## amorphous InGaZnO4 quenched at 270 K/ps, O atom (bonded to 1 In, 1 Ga and 2 Zn at 1.93 to 2.20 Å), defect-free, quenched sample 7
r²SCAN results
remark: such values missed their lab check; a learned potential made the glass
quadrupole coupling C_Q of ¹⁷O: 4.31 MHz
field-gradient asymmetry η: 0.64